DFT results

- KYbP2O7 in P2_1/c: DFT-r2SCAN formation energy per atom -2.80 eV per atom
- Y4IrGa3 in Pmm2: DFT-r2SCAN formation energy per atom -0.77 eV per atom
- Tl2BaCeSe4 in P2/m: r²SCAN+rVV10 formation energy per atom -1.44 eV per atom
- Yb5Pt3 in P63/mcm: DFT-r2SCAN formation energy per atom -1.07 eV per atom
- Sr(NO3)2 in Fdd2: DFT-r2SCAN formation energy per atom -1.14 eV per atom [measured: Sr(NO3)2 (Pa-3): formation enthalpy -975.9 kJ/mol (298 K)]
- CsNpTe2Cl in P2_1/m: r²SCAN+rVV10 formation energy per atom -1.54 eV per atom
- PdAlPaO6 in P312: DFT-r2SCAN formation energy per atom -2.56 eV per atom
- Ag2Au3In2 in C2/m: DFT-r2SCAN formation energy per atom -0.12 eV per atom
- Fr3MoCl6 in P-31c: r²SCAN+U+rVV10 formation energy per atom -1.86 eV per atom
- BaSn2P2 in P42mc: r²SCAN+rVV10 formation energy per atom -0.56 eV per atom
- Ti3Ta3Pt2 in Pmm2: DFT-r2SCAN formation energy per atom -0.62 eV per atom
- Sc3InAl2 in P4/mmm: DFT-r2SCAN formation energy per atom -0.50 eV per atom